Calculated properties

## Hg2Zn3Te5 (space group R3m)
Stillinger-Weber (force field) results
lowest zone-center optical phonon frequency (negative if imaginary): 23.59 cm-1

## magnesium mercury manganese telluride MgHgMn2Te4 (space group R3m, rhombohedral)
MACE-MPA-0+D3(BJ) (machine-learned potential) results
remark: not the ground state
lowest zone-center optical phonon frequency (negative if imaginary): 20.78 cm-1

## U-Pt-Cu compound UPtCu4 (space group F-43m, cubic)
DFT-PBEsol results
lowest zone-center optical phonon frequency (negative if imaginary): 87.85 cm-1

## Cu2Ga2Se2TeS (space group P1, triclinic)
PET-OMAD-S (machine-learned potential) results
lowest zone-center optical phonon frequency (negative if imaginary): 55.59 cm-1

## AuS2Cl (space group C2221, orthorhombic)
rev-vdW-DF2 results
lowest zone-center optical phonon frequency (negative if imaginary): 45.12 cm-1

## MgScIr4 (space group F-43m)
MACE-MPA-0 (machine-learned potential) results
lowest zone-center optical phonon frequency (negative if imaginary): 22.85 cm-1

## thallium vanadium nitride TlVN2 (space group Fd-3m, cubic)
B3LYP results
lowest zone-center optical phonon frequency (negative if imaginary): -93.97 cm-1

## rubidium sodium iron bromide Rb2NaFeBr6 (space group Fm-3m, cubic)
DFT-PBEsol results
remark: not the ground state
lowest zone-center optical phonon frequency (negative if imaginary): -28.97 cm-1

## Mn-Fe-Hg-Al compound Mn3FeHg2Al2 (space group Fmmm, orthorhombic)
MACE-MPA-0 (machine-learned potential) results
lowest zone-center optical phonon frequency (negative if imaginary): 67.84 cm-1

## Pd-Mn compound Pd5Mn (space group Cmmm, orthorhombic)
PET-OMat-S (machine-learned potential) results
lowest zone-center optical phonon frequency (negative if imaginary): 114.7 cm-1

## Al2PAs (space group R-3m, rhombohedral)
DFT-PBEsol results
lowest zone-center optical phonon frequency (negative if imaginary): 45.30 cm-1

## magnesium cadmium zinc sulfide MgCd3Zn6S10 (space group Pm, monoclinic)
PET-MAD-S 1.6+D3(BJ) (machine-learned potential) results
lowest zone-center optical phonon frequency (negative if imaginary): 32.17 cm-1

## Mo-Al compound Mo3Al4 (space group I4/mmm, tetragonal)
PET-OMat-S (machine-learned potential) results
lowest zone-center optical phonon frequency (negative if imaginary): 112.6 cm-1

## MnFe2Co4Pd2 (space group P3m1)
PET-OMat-S (machine-learned potential) results
lowest zone-center optical phonon frequency (negative if imaginary): 18.66 cm-1

## CsNa2Bi (space group Fm-3m)
DFT (LDA) results
lowest zone-center optical phonon frequency (negative if imaginary): 56.58 cm-1

## Ba4Sn (space group I4/m)
PET-OMAD-S (machine-learned potential) results
remark: doubtful: it relaxed to a cell whose proportions differ from the given one's by over 8%
lowest zone-center optical phonon frequency (negative if imaginary): 44.83 cm-1

## Fe-Co-Pb compound FeCo2Pb (space group Fm-3m, cubic)
DFT-PBEsol results
lowest zone-center optical phonon frequency (negative if imaginary): 149.9 cm-1

## calcium tin nitride CaSnN2 (space group P4/nmm, tetragonal)
DFT-PBEsol results
lowest zone-center optical phonon frequency (negative if imaginary): 48.55 cm-1
energy at which optical absorption first reaches 10 per micrometre: 2.246 eV
optical reflectance for 589 nm light: 26.02 %
real refractive index (589 nm): 3.038
extinction coefficient at 589 nm: 0.346
real refractive index (193 nm): 2.311

## Sn2Ge3S5 (space group Immm, orthorhombic)
PET-OMAD-S (machine-learned potential) results
lowest zone-center optical phonon frequency (negative if imaginary): -101.7 cm-1

## Nb-W-Mo compound Nb2W3Mo4 (space group P-3m1, trigonal)
DFT-PBEsol results
lowest zone-center optical phonon frequency (negative if imaginary): 118.2 cm-1

## hafnium titanium selenide HfTi2Se6 (space group C2/m, monoclinic)
SevenNet-l3i5 (machine-learned potential) results
lowest zone-center optical phonon frequency (negative if imaginary): 43.57 cm-1

## BeCu2GeO4 (space group I-4)
DFT-PBEsol results
lowest zone-center optical phonon frequency (negative if imaginary): -67.07 cm-1

## B7N4P3 (space group I-4m2, tetragonal)
GFN1-xTB (tight binding) results
lowest zone-center optical phonon frequency (negative if imaginary): 174.8 cm-1

## barium gold nitride Ba2AuN (space group R3m, rhombohedral)
MACE-MPA-0 (machine-learned potential) results
lowest zone-center optical phonon frequency (negative if imaginary): 48.18 cm-1

## Hg2Zn3Se3Te2 (space group Cm, monoclinic)
PET-OMAD-S+D3(BJ) (machine-learned potential) results
lowest zone-center optical phonon frequency (negative if imaginary): 22.38 cm-1

## bismuth ruthenium iron oxide Bi2RuFeO6 (space group C2/m, monoclinic)
MACE-MPA-0 (machine-learned potential) results
lowest zone-center optical phonon frequency (negative if imaginary): -189.3 cm-1

## La4AsS7 (space group P-4m2)
DFT (r2SCAN) results
lowest zone-center optical phonon frequency (negative if imaginary): 50.03 cm-1

## Hf-Rh-Cu-Zn compound HfRhCuZn (space group I-4m2, tetragonal)
PET-OMat-S (machine-learned potential) results
lowest zone-center optical phonon frequency (negative if imaginary): 109.9 cm-1

## Nb-In compound Nb8In (space group I4/mmm, tetragonal)
DFT-PBEsol results
lowest zone-center optical phonon frequency (negative if imaginary): 82.77 cm-1

## Ti-Ta-Al compound TiTa2Al2 (space group P4/mbm, tetragonal)
SevenNet-l3i5 (machine-learned potential) results
lowest zone-center optical phonon frequency (negative if imaginary): 62.79 cm-1

## Pd-Ag-Cu-Au compound Pd3AgCu2Au2 (space group R3m, rhombohedral)
EAM (force field) results
lowest zone-center optical phonon frequency (negative if imaginary): 54.86 cm-1

## Sc2SbTe (space group Pmmn, orthorhombic)
PET-OMAD-S (machine-learned potential) results
lowest zone-center optical phonon frequency (negative if imaginary): 62.45 cm-1